crystal, space group, method, result
YAgAu2Ga2, P-3m1, DFT (r2SCAN), mean Bader charge (Y) 1.81 e; mean Bader charge (Ag) -0.02 e; mean Bader charge (Au) -1.19 e; mean Bader charge (Ga) 0.29 e
La2RuGa2, C2/m, DFT (r2SCAN), mean Bader charge (La) 1.19 e; mean Bader charge (Ru) -1.03 e; mean Bader charge (Ga) -0.68 e